Computed values

crystal; space group; functional; bulk modulus K [GPa]
AuAgZnIn; F4̄3m; HSE06 hybrid DFT; 93
HfPd₂Cu; I4/mmm; GGA-PBEsol; 187
BaLa₃Pd; Pm3̄m; GGA-PBEsol; 35
MgHgS₂; P4̄m2; PET-OMAD-S (machine-learned potential); 57
MoRu₂Cu; I4/mmm; MACE-MPA-0 (machine-learned potential); 255
K₂H₆SiO₆; R3̄; GGA-PBEsol; 42
NaLiZnGeSe4; Pc; r2SCAN meta-GGA; 34
Rb2KTlCl4; P2/m; GGA-PBEsol; 19